| formula | system | functional | remark | smallest-magnitude principal value of the ⁸⁷Sr hyperfine tensor [MHz] | strontium-87 hyperfine tensor eigenvalue with the middle absolute value [MHz] | strontium-87 hyperfine tensor eigenvalue with the largest absolute value [MHz] |
|---|---|---|---|---|---|---|
| antiferrodistortive SrTiO3 | Ti-site Au, charge 0, spin 1/2, about C1 symmetry, nucleus: Sr with 12 O at 2.62 to 2.97 Å, 3.38 Å from the atom with the most spin | HSE | this charge is never the stable one; some of the distortion may be the host's own; the isotropic part lacks core polarization | 0.69 | 0.75 | 0.76 |